First-principles data

## HfF4(-111), top Hf atom (originally bonded to 6 F) carrying 4 hfac (the surface has 4 F fewer), 1.78 nm² cell
r2SCAN+rVV10 results
remark: a state may be metastable
atoms-in-molecules (AIM) Bader charge of Hf: 2.82 e
net Bader charge of all ligands: -2.83 e
Hf atom outward displacement: 3.47 Å
number of remaining Hf–surface bonds: 0

## amorphous HfOF2, top Hf atom (originally bonded to 6 F) carrying 1 NMe2 (the surface has 1 F fewer), 1.39 nm² cell
r2SCAN+rVV10 results
remark: one site of one small amorphous model
atoms-in-molecules (AIM) Bader charge of Hf: 2.84 e
net Bader charge of all ligands: -0.51 e
Hf atom outward displacement: -0.01 Å
length of the shortest bond between Hf and a surface atom: 2.01 Å
number of remaining Hf–surface bonds: 4